DFT results

According to PBEsol, trigonal In2Al2PSb3 (No. 156) has an E_f of -0.09 eV atom⁻¹.
At the PBEsol level, tetragonal Ta3W2Mo (No. 123) shows an E_f of -0.13 eV atom⁻¹.
According to HSE06, monoclinic BeZnCdTe3 (No. 9) has an E_f of -0.55 eV atom⁻¹.
At the RPA@r²SCAN level, Ba2AuAs (Fm-3m) shows an E_f of -1.09 eV atom⁻¹.
According to PET-OMAD-S (machine-learned potential), monoclinic Rb2LaBiTeS3 (No. 6) has an E_f of -1.21 eV atom⁻¹.
According to vdW-DF3-opt1, AgSn (Pmma) has an E_f of 0.07 eV atom⁻¹.
At the PBEsol level, Hf8Al3Pb (P422) shows an E_f of -0.22 eV atom⁻¹.
At the r2SCAN level, orthorhombic SrLaAgSeTe2 (No. 63) shows an E_f of -1.60 eV atom⁻¹.
At the r2SCAN level, Ag2HgSnS4 (I-42m) shows an E_f of -0.32 eV atom⁻¹.
At the HSE06 level, orthorhombic WAlO4 (No. 65) shows an E_f of -2.46 eV atom⁻¹.
At the PET-MAD-S 1.6 (machine-learned potential) level, RuSi (Cmcm) shows an E_f of -0.09 eV atom⁻¹. As measured, RuSi (phase not stated) has a formation enthalpy of -67 kJ/mol, or -0.347 eV/atom (298 K).
According to PBEsol, monoclinic Na2Cu2HfTe4 (No. 12) has an E_f of -0.60 eV atom⁻¹.
According to OFR2, Al5Ge (Cmmm) has an E_f of 0.09 eV atom⁻¹.
At the HSE06 level, rhombohedral PbSnS2 (No. 166) shows an E_f of -0.46 eV atom⁻¹.
At the LDA level, orthorhombic MgLiVO4 (No. 63) (remark: doubtful: it includes the strain energy of another functional's geometry) shows an E_f of -2.83 eV atom⁻¹.
According to BEEF-vdW, tetragonal TaNi6Al (No. 123) has an E_f of -0.42 eV atom⁻¹.
According to r2SCAN, orthorhombic NbZr3Ga2 (No. 42) has an E_f of -0.49 eV atom⁻¹.
According to WC, zinc-blende BP (No. 216) has an E_f of -0.46 eV atom⁻¹. Experiment gives it a formation enthalpy of -27.6 kcal/mol (cubic, 298 K).
According to r2SCAN, tetragonal Sr2CaAg (No. 99) has an E_f of -0.12 eV atom⁻¹.
According to optB88-vdW, tetragonal Cu2NiAl3 (No. 123) has an E_f of -0.34 eV atom⁻¹.
According to r²SCAN+rVV10, ZrTiNi2Ge4 (P4mm) has an E_f of -0.54 eV atom⁻¹.
According to MACE-MPA-0 (machine-learned potential), rhombohedral La6BiS12 (No. 148) has an E_f of -1.71 eV atom⁻¹.
At the r²SCAN+D4 level, rhombohedral InGaTe2 (No. 160) (remark: doubtful: it includes the strain energy of another functional's geometry) shows an E_f of -0.42 eV atom⁻¹.
At the HSE06 level, NbNiRhAl3 (I4/mmm) shows an E_f of -0.79 eV atom⁻¹.
According to optPBE-vdW, orthorhombic LaGaSi (No. 47) has an E_f of -0.69 eV atom⁻¹.
At the RPA@r²SCAN level, orthorhombic Na2GeBrCl3 (No. 38) shows an E_f of -1.49 eV atom⁻¹.
According to HSE06, Ta4NiIr7 (C2/m) has an E_f of -0.75 eV atom⁻¹.
According to r²SCAN+SOC, Ti2VB2 (P4/mbm) has an E_f of -0.68 eV atom⁻¹.
At the optPBE-vdW level, Pt2CoAl (P4/mmm) shows an E_f of -0.55 eV atom⁻¹.
At the PBEsol level, trigonal In2GaP2Sb (No. 156) shows an E_f of -0.10 eV atom⁻¹.
According to HSE06, trigonal ZnHg2SeTe2 (No. 156) has an E_f of -0.38 eV atom⁻¹.
At the r2SCAN level, Al3AsSb2 (P3m1) shows an E_f of -0.34 eV atom⁻¹.